First-principles data

[LAK] Al_Si in an amorphous-SiO2 stack between Mo(110) electrodes carrying 1.8×10¹⁴ additional O per cm², interface 1, a-SiO2 side, 9.2 Å from the electrode's surface plane, site bonded to 4 O, 8.9×10¹³ /cm² (remark: one site in one model; includes a wider rearrangement of the stack; a lone defect's would differ; not checked against measurements): formation energy at the electrode's Fermi level (against fcc Al and Si) = -0.06 eV
[r²SCAN] Si on Ru's site in a stack of amorphous HfO2 between Ru(0001) electrodes, in the interfacial atomic layer of the electrode at interface 1, 1 Hf and 9 Ru nearest neighbours, areal density 10.5×10¹³ cm⁻² (remark: one site in one model; not checked against measurements): formation energy at the electrode Fermi level, referenced to Si and hcp Ru = -1.43 eV
[r²SCAN] N on O's site in a stack of orthorhombic Hf0.5Zr0.5O2 between TiN(111) electrodes with 5.6 more O per nm², 6.3 Å from the electrode's outer plane at interface 1, in the orthorhombic Hf0.5Zr0.5O2, at a site bonded to 2 Hf + 1 Zr, 6.3×10¹³ per cm² (remark: one site in one model; the defect moves or rebonds away from this site; not checked against measurements): E_f(EF,electrode) relative to molecular N2 and molecular O2 = 2.30 eV
[r²SCAN] interstitial O in a stack of monoclinic HfO2(010) between TiN(001) electrodes, 2.1 Å from the electrode's outer plane at interface 2, 9.4×10¹³ per cm² (remark: one site in one model; the defect moves or rebonds away from this site; includes another atom's leaving its site; not checked against measurements): ΔEf at the gate-electrode Fermi level, O2 molecules as reference = -5.87 eV
[LAK] F on O's site in a stack of orthorhombic Hf0.5Zr0.5O2 between W(001) electrodes with 6.0 more O per nm², sheet concentration of 7.5×10¹³ cm⁻² in orthorhombic-phase Hf0.5Zr0.5O2, 8.9 Å from the electrode's outer atomic plane at interface 2, site with bonds to 2 Hf and 1 Zr (remark: one site in one model; not checked against measurements): E_f(EF,electrode) relative to molecular F2 and molecular O2 = -0.17 eV
[r²SCAN] oxygen interstitial in an amorphous Al2O3 capacitor stack with Mo(110) electrodes, 1.3 angstrom from the electrode's outer atomic plane at interface no. 2, 8.9×10¹³ per square centimetre (remark: one site in one model; not checked against measurements): ΔEf at the gate-electrode Fermi level, O2 molecules as reference = -3.89 eV
[PBEsol] O vacancy in a stack of amorphous Al2O3 sandwiched between TaN(001) electrodes, 2.1 angstrom from the electrode's outer atomic plane at interface no. 2, bonding partners 3 Al and 1 Ta, 8.0×10¹³ per square centimetre (remark: one site in one model; the defect moves or rebonds away from this site; not checked against measurements): ΔEf at the gate-electrode Fermi level, O2 molecules as reference = 4.53 eV, reaction energy for moving this site's oxygen atom to the nearer interface (negative = exothermic) = -0.68 eV
[HSE06] Al on Pt's site in a stack of amorphous HfO2 between Pt(111) electrodes, in the interfacial atomic layer of the electrode at interface 1, 1 O and 9 Pt nearest neighbours, areal density 9.9×10¹³ cm⁻² (remark: one site in one model; run without spin; a hybrid's energy for a metal is a doubtful reference; not checked against measurements): formation energy at the electrode's Fermi level (against fcc Al and fcc Pt) = -3.17 eV
[r²SCAN] oxygen vacancy in a TiN(001)/m-ZrO2(010)/TiN(001) electrode stack, in m-ZrO2, 4.3 Å from the outermost atomic plane of the electrode at interface 2, coordinated by 3 Zr, 9.2×10¹³ cm⁻² (remark: one site in one model; includes a wider rearrangement of the stack; not checked against measurements): ΔEf at the gate-electrode Fermi level, O2 molecules as reference = 5.83 eV, scavenging energy to move this site's O into the electrode (negative if favourable) (on an inner site of the electrode's N in its middle plane, which is pushed towards the interface or into it) = 7.32 eV, energy change on transferring O from this site to a pre-existing N vacancy in the gate metal (negative if favorable) = 1.26 eV, reaction energy for moving this site's oxygen atom to the nearer interface (negative = exothermic) = 0.20 eV
[PBEsol] chlorine in place of oxygen in a stack of (010)-oriented monoclinic HfO2 between (110)-oriented tungsten electrodes with 5.6 additional oxygen atoms per square nanometer, 2.1 angstrom from the electrode's outer atomic plane at interface no. 1, bonding partners 2 Hf and 2 W, 9.4×10¹³ per square centimetre (remark: one site in one model; the defect moves or rebonds away from this site; includes another atom's leaving its site; includes a wider rearrangement of the stack; not checked against measurements): E_f(EF,electrode) relative to molecular Cl2 and molecular O2 = 3.56 eV
[LAK] H substituting for O in a Ti3AlC(001)/monoclinic HfO2(001)/Ti3AlC(001) stack, in m-HfO2, 8.7 Å from the outermost atomic plane of the electrode at interface 1, coordinated by 3 Hf, 7.5×10¹³ cm⁻² (remark: one site in one model; far spins add noise; not checked against measurements): E_f(EF,electrode) relative to molecular H2 and molecular O2 = 5.84 eV
[LAK] interstitial O in an amorphous Al2O3 stack with W(110) electrodes on both sides and 6.2 extra O per nm², 1.4 angstrom from the electrode's outer atomic plane at interface no. 1, 8.8×10¹³ per square centimetre (remark: one site in one model; not checked against measurements): ΔEf at the gate-electrode Fermi level, O2 molecules as reference = -4.30 eV